Simulation summary

According to rVV10, Sn2TiSSe5 (P3m1) (remark: without LO-TO splitting) has a highest phonon wavenumber at q = 0 (without LO–TO splitting) of 271 1/cm.

According to r2SCAN meta-GGA, UBa2Na2O2S4 (P-1, triclinic) (+4.5% biaxial strain parallel to (001)) (remark: without LO-TO splitting) has a highest phonon wavenumber at q = 0 (without LO–TO splitting) of 664 1/cm.